DFT results

compound & symmetry & system & method & remark & result \\
\hline
gas-phase reaction Te(NEt2)2 → Te(NHEt)(NEt2) + C2H4 & - & - & PBE0-D3(BJ) & - & magnitude of the imaginary vibrational frequency at the first-order saddle point 1155 cm-1; C-H distance of the breaking bond at the TS 1.677 Å; N-C distance of the breaking bond at the TS 1.547 Å; forming N-H bond length in the transition state 1.155 Å \\
the gas-phase reaction Zr(OMe)3(OEt) → Zr(OMe)3 + OEt & - & - & CCSD(T)//PBE0-D3(BJ) & not checked against measurements & bond dissociation enthalpy (BDE) at 298 K 475.1 kJ/mol \\
amorphous Si$_2$N$_2$O terminated with 1.7 NH$_2$, 3.4 OH and 3.4 NH groups per nm² & - & etch step (*NH)(*O)SiF2 + HF(g) + H2O(g) → (*O)SiF3···*NH2 + H2O(g) (HF adding across the Si-N back bond, with H2O as the proton's relay; once the site has reacted with 1 HF), Si–F = 1.58/1.60 Å, Si–O = 1.62 Å and Si–N = 1.68 Å at the reacting Si before the step, 1.18 nm² supercell & HSE06-D3(BJ)//r2SCAN+rVV10 & one patch of a glass that a learned potential made; one site of one small amorphous model; the surface is metastable, as it has a lower form & calculated thin-slab bandgap (before the etch step, surface states included) 5.14 eV; slab valence band maximum (VBM) including surface states, relative to vacuum, before reaction -6.16 eV; vacuum-referenced lowest unoccupied eigenvalue of the slab prior to the step -1.03 eV; calculated band gap of the thin slab at the transition state, including surface states 5.14 eV \\
isolated neutral Ag–Bi diatomic system & - & Φ = V/V$_C$, with V$_C$ the bare-nucleus Coulomb repulsion, lowest electronic state found & scalar-relativistic r2SCAN & not checked against measurements; lacks spin-orbit coupling, which matters here & V(r)/[Z₁Z₂e²/(4πε₀r)] at a separation of 2 Å 9.02e-05; V(r)/[Z₁Z₂e²/(4πε₀r)] at a separation of 2.2 Å -8.22e-06; V(r)/[Z₁Z₂e²/(4πε₀r)] at a separation of 2.4 Å -5.46e-05 \\
gas-phase dissociative ionization e⁻ + MeOCH2CH2OMe → CH3OCH2CH2 + OCH3⁺ (rearranged) + 2 e⁻ & - & parent molecule: 1,2-dimethoxyethane & ωB97M-V//ωB97X-D3(BJ) & - & E$_{th}$ (thermochemical, 0 K) 10.70 eV \\
the reaction cyclo[BBB]* → BBB* on Ru(10-15) & - & - & optB88-vdW//rev-vdW-DF2 & not checked against measurements & energy of reaction with all species adsorbed separately -0.58 eV \\
amorphous SiO$_2$ with 4.1 OH per 100 Å² of surface & - & reaction [C4H10O2Si]H* + Ru(EtCp)2 → [C4H10O2Si]Ru(EtCp)* + EtCpH (Ru(EtCp)2 = bis(ethylcyclopentadienyl)ruthenium) at a full inhibitor layer of butyltrihydroxysilane (bound by Si(nBu)(OH)3 + H* → SiC4H11O2* + H2O; 2.8 per nm²), less one molecule per cell,, lateral cell area 1.45 nm², under 10 Pa of gas & transition-state theory on ωB97M-V//r2SCAN+rVV10 & not checked against measurements; an unconfirmed saddle; one patch of a glass that a learned potential made; the product can fall back, so it assumes a further step that takes 1 s; the separated products may be too high; the slab has a lower form; with estimated vibrations & log10 of the net rate per site in s⁻¹ at 150 °C, ignoring competing reactions -19.8; log10 of the net rate per site in s⁻¹ at 250 °C, ignoring competing reactions -16.2; log10 of the net rate per site in s⁻¹ at 350 °C, ignoring competing reactions -14.0 \\
metallic rhodium & Fm$\bar{3}$m & unsupported (111) film with a thickness of 1.1 nm, made, 5 atomic layers thick, top surface covered by an ordered oxygen overlayer at 8 atoms nm⁻² & PBEsol on rescaled r2SCAN geometries & functionals differ widely on its moments & largest atomic moment, m$_{max}$ 0.00 μB \\
the gas-phase reaction Al(CH3CH(CH3)O)(CH3)2 + Si(OH)(CH3)(OSiH3)2 → Al(OSi(CH3)(OSiH3)2)(CH3)2 + CH3CH(CH3)OH & - & second reactant: a molecular model of a silanol beside a methyl; surface modeled: a low-k organosilicate & ωB97M-V//ωB97X-D3(BJ) & not checked against measurements; no saddle was found, and the real rate may be far lower; the pair has a much lower bound form, so the molecule may stay on the site instead & log10 of an upper limit on the reaction probability per collision at 400 °C in the high-pressure limit -0.1 \\
pristine W(110) & - & H2O adsorbed on a full inhibitor layer of aniline (bound by aniline → C6H6N* + ½ H2; 2.0 per nm²), surface cell area 1.48 nm² & r2SCAN+rVV10 & includes a rearrangement of the surface & shortest adsorbate–surface O–W distance (O of the adsorbate, W of the surface) 2.38 Å; shortest adsorbate–surface H–N distance (H of the adsorbate, N of the surface) 1.99 Å; percentage elongation of the most stretched O-H bond of the adsorbate 3 %; net Bader charge on the adsorbed molecule -0.02 e \\
elemental silicon & - & $\mathrm{Au_{Si}}$-$\mathrm{N_{Si}}$, charge -1, spin 1/2, about Cs symmetry, nucleus: Si with 4 Si at 2.35 to 2.37 Å, 3.78 Å from the atom with the most spin, mean of 2 alike & DD-PBE0 on HSE06 geometries & - & ∫(ρ↑ − ρ↓) dV over the atom's Voronoi cell 0.045 electrons \\
one B-for-Al substitution 1.1 Å deep in Al$_3$Ti(110) with Al termination & - & relaxed B position: off-site & BEEF-vdW on rescaled rev-vdW-DF2 geometries & the same calculation in rev-vdW-DF2 missed its lab check on pure metals & E$_{form}$(B_Al) with respect to BH$_3$(g) − 3/2 H$_2$(g) and solid Al 1.17 eV; energy of segregation from the corresponding site 4.0 Å deep to this site (negative if favorable) 0.56 eV \\
gas-phase formation of Zr(HCOO)F$_3$ and HF from ZrF$_4$ and HCOOH by protonolysis & - & - & transition-state theory with Eckart tunneling on PBE0-D3(BJ)//ωB97X-D3(BJ) & the same calculation in ωB97M-V missed its lab check on rates; overstated, as the saddle lies below the reactants & log10 k$_{HPL}$ at 100 °C (k in cm³/molecule/s) -13.5; log10 k$_{HPL}$ at 200 °C (k in cm³/molecule/s) -13.6; log10 k$_{HPL}$ at 300 °C (k in cm³/molecule/s) -13.6; log10 k$_{HPL}$ at 400 °C (k in cm³/molecule/s) -13.6 \\
isolated neutral Tc–In diatomic system & - & minimum-energy electronic state among those found & scalar-relativistic r2SCAN & - & energy spacing of the two most stable electronic configurations identified at an interatomic distance of 0.9 Å 0.33 eV; energy spacing of the two most stable electronic configurations identified at an interatomic distance of 1 Å 0.21 eV; energy spacing of the two most stable electronic configurations identified at an interatomic distance of 1.1 Å 0.43 eV; energy spacing of the two most stable electronic configurations identified at an interatomic distance of 1.2 Å 0.79 eV; energy spacing of the two most stable electronic configurations identified at an interatomic distance of 1.4 Å 0.25 eV; energy spacing of the two most stable electronic configurations identified at an interatomic distance of 1.5 Å 0.53 eV \\
reaction CuCl* + SiH3* → Cu* + SiH3Cl* on Cu(111) & - & - & rev-vdW-DF2 & this method puts whole depositions too far uphill & energy of reaction with all species adsorbed separately 0.55 eV \\
low-density a-InGaZnO$_4$ model with ρ = 5.53 g·cm⁻³ & - & O atom (bonded to 1 In, 1 Ga and 1 Zn; 2.93 Å from the defect) at an O vacancy holding one H (charge +1; as H on metal; the missing O was bonded to 3 Ga and 1 Zn; nearest metals Ga at 2.1 Å, Zn at 2.2 Å, Ga at 2.4 Å, Ga at 2.5 Å and Ga at 3.1 Å) & HSE06 on r2SCAN geometries & such values missed their lab check; a learned potential made the glass; the structure isn't a minimum in HSE06 & C_Q(¹⁷O) 5.87 MHz \\
anatase TiO$_2$ supercell of 8 formula units with 1 Ba substituting for Ti and 2 F for O & - & lowest-energy arrangement identified, zero stress, space group P$\bar{4}$2m, ideal anatase cell setting with a ≤ b & LDA & not checked against measurements & lattice parameter along the a axis 3.766 Å; lattice constant b 3.766 Å; c lattice parameter 10.568 Å; unit-cell volume per formula unit (V/Z) 37.47 Å³ \\
fluorite calcium difluoride & - & $\mathrm{Si_{F}}$ defect & r2SCAN with HSE06 band edges & an unsure finite-size correction & zero-phonon line for electron capture in charge state +5 4.76 eV; Franck–Condon relaxation energy on electron trapping by the +5 charge state 2.50 eV; avg. phonon energy (e⁻ capture at q = +5) 12 meV; Huang–Rhys factor S (lower bound, electron capture, q = +5) 215.8; classical activation energy for non-radiative electron capture by a centre of charge +5 0.51 eV; PL FWHM (300 K, electron capture, initial charge +5) 0.85 eV \\
tungsten monocarbide & P$\bar{6}$m2 & - & RPBE on rescaled r2SCAN geometries & not checked against measurements & area-normalised bulk conductance in the ballistic limit ([2$\bar{1}$$\bar{1}$0] direction, 300 K) 0.275 ×10¹⁵ S/m² \\
the asymmetric 61.9° grain boundary (1 -5 5)/(-7 -1 1) (Σ17) in CsCl-type OsAl & - & - & r2SCAN & not checked against measurements & grain boundary energy 1.46 J m⁻² \\
180° ferroelectric domain wall lying in the (10$\bar{1}$0) plane of wurtzite CuI & - & zigzag-type domain wall, IDB* configuration, strained biaxially by +3% transverse to the polar axis & HSE06 on r2SCAN+rVV10 geometries & not checked against measurements & domain wall energy 91.4 mJ/m²; DW migration barrier (whole wall, one step) 23.9 mJ/m² \\
α-PbO2-type TiO2 with 1 Zn for Ti and 2 F for O in 8 formula units & - & lowest arrangement found, stress-free & HSE06 on r2SCAN+rVV10 geometries & the same calculation in r2SCAN+rVV10 missed its lab check; these methods wrongly put other TiO2 phases below rutile; the α-PbO2-type cell's phonons weren't tested & energy with the rutile phase taken as zero 18.7 meV per formula unit \\
gaseous S(OH)(OEt) & - & name: ethoxo(hydroxo)sulfur & ωB97M-V//ωB97X-D3(BJ) & - & energy of the relaxed cation relative to the cation at the neutral geometry -0.61 eV \\
Ga-Zn-O in the amorphous phase (Ga:Zn at. ratio 5:1) & - & Ga atom (neighbours O at 1.85, 1.92, 1.94, 2.01 and 2.02 Å; nearest metal Ga at 3.01 Å; 4.06 Å from the defect) at an O vacancy (charge +1; the missing O was bonded to 3 Ga; nearest metals Ga at 1.5 Å, Ga at 1.9 Å, Ga at 2.2 Å, Ga at 3.2 Å and Ga at 3.6 Å) & r2SCAN & not checked against measurements; a learned potential made the glass; this method's Ga and In couplings were 30 to 70% too small in two measured radicals; the isotropic part lacks core polarization; this form is never the stable one in HSE06 & isotropic hyperfine parameter for ⁶⁹Ga 30.0 MHz; smallest-magnitude ⁶⁹Ga A-tensor principal value 27.5 MHz; ⁶⁹Ga HFC tensor principal value of intermediate magnitude 28.0 MHz; principal ⁶⁹Ga HFCC (largest in magnitude) 34.5 MHz \\
non-crystalline In–Ga–Zn oxide with [In]:[Ga]:[Zn] = 1:4:1 & - & Ga atom (neighbours O at 1.86, 1.87, 2.00 and 2.09 Å; nearest metal Ga at 3.01 Å; 1.81 Å from the defect) with the most spin in its sphere at an O vacancy (charge +1; the missing O was bonded to 3 Ga; nearest metals Ga at 1.8 Å, Ga at 2.0 Å, Ga at 2.2 Å, Ga at 3.1 Å and Zn at 3.1 Å) & r2SCAN & not checked against measurements; a learned potential made the glass; it may ionize in a larger cell; this method's Ga and In couplings were 30 to 70% too small in two measured radicals; the isotropic part lacks core polarization; this form is never the stable one in HSE06 & isotropic hyperfine parameter for ⁶⁹Ga 2323 MHz; smallest-magnitude ⁶⁹Ga A-tensor principal value 2273 MHz; ⁶⁹Ga HFC tensor principal value of intermediate magnitude 2276 MHz; principal ⁶⁹Ga HFCC (largest in magnitude) 2419 MHz \\
SiH4 adsorbed on fluorinated rutile TiO2(110), with 5.2 terminal F and 5.2 bridging F per nm² & - & coverage 0.87 per nm², reacted: split into SiH2F2 (with F2 from the surface, unbound) and H2 (unbound), 2 Si-H bonds opened and 1 H-H bond formed & RPBE-D3//r2SCAN+rVV10 & not checked against measurements; electrons probably enter the slab's conduction band, so it's sensitive to the cell and method; depends on the slab's thickness; the surface is metastable, as it has a lower form; other products may be lower & reactive adsorption energy from the gas (negative if exothermic) -2.35 eV \\
wz-AlN:Mg,Ta with 25% Mg and 12.5% Ta as percentages of all cation sites & - & (0001) layer biaxially strained by +2%, one Al$_{30}$Mg$_{12}$Ta$_6$N$_{48}$ quasirandom cell, no configurational averaging & PBEsol & the same calculation in r2SCAN+rVV10 missed its lab check & thickness-extensional coupling factor squared, k_t² 33.9 % \\
a-Si:H (10% H, H$_{12}$Si$_{108}$ cell) & - & reaction Si-Si + H2 → Si-H + H-Si of one molecule with one Si-Si bond, attack on Si bonded to 4 Si at one representative 2.44 Å bond, displacing Si bonded to 4 Si at 99°, 107° and 132° to the breaking bond & transition-state theory on r2SCAN+rVV10 & not checked against measurements; a learned potential made the glass; other bonds change too; some cells of the glass have a lower form; the highest of 4 saddles; rough, as the saddle's unstable mode wasn't resolved; no tunnelling or back reaction & decadic logarithm of the rate in s⁻¹, normalised per bond, with the dissolved molecules in equilibrium with 1 bar of gas at 400 °C -10.6; decadic logarithm of the rate in s⁻¹, normalised per bond, with the dissolved molecules in equilibrium with 1 bar of gas at 900 °C -3.1 \\
copper dialuminide & I4/mcm & unsupported (101) film with a thickness of 1.87 nm, made, 30-atomic-layer slab, both surfaces Al-terminated, unrelaxed spacing of 0.34 Å to the subsurface Cu layer, T = 300 K, transport along [1$\bar{1}$$\bar{1}$] & r2SCAN & not checked against measurements & Sharvin conductance per width G$_{Sh}$/W at a Fermi-level offset of -0.2 eV 13.2 G₀/nm; Sharvin conductance per width G$_{Sh}$/W at a Fermi-level offset of -0.1 eV 14.6 G₀/nm; Sharvin conductance per width G$_{Sh}$/W at a Fermi-level offset of +0.1 eV 14.0 G₀/nm; Sharvin conductance per width G$_{Sh}$/W at a Fermi-level offset of +0.2 eV 13.7 G₀/nm \\
La-substituted wurtzite GaN (16.7% cation-site substitution) & - & (0001) layer, +2% biaxial strain, one quasi-random Ga$_{40}$La$_8$N$_{48}$ structure, lowest polarization-inversion path found with no constraint on the path, 48 formula units & LDA & not checked against measurements & energy barrier to polarisation reversal, ΔE$_b$ 65.1 meV per formula unit \\
gas-phase dissociation InH2Ph → InH2 + Ph & - & - & r2SCAN-D4//ωB97X-D3(BJ) & not checked against measurements & bond dissociation energy D_0 2.89 eV \\
zinc(II) oxide & - & $\mathrm{Ga_{Zn}}$-$\mathrm{Li_{Zn}}$, charge 0, atom: Ga with 4 O at 1.84 to 1.89 Å, part of the defect & r2SCAN ΔSCF & such values missed their lab check, which had only other elements & Ga 2p core-level binding energy shift relative to substitutional Ga on the Zn site in charge state +1 -0.52 eV; initial-state term of ΔE$_B$(Ga 2p) (reference: Ga on the Zn site, defect charge +1) -0.54 eV; final-state component of the Ga 2p CLS (vs. Ga_Zn with q = +1) 0.02 eV \\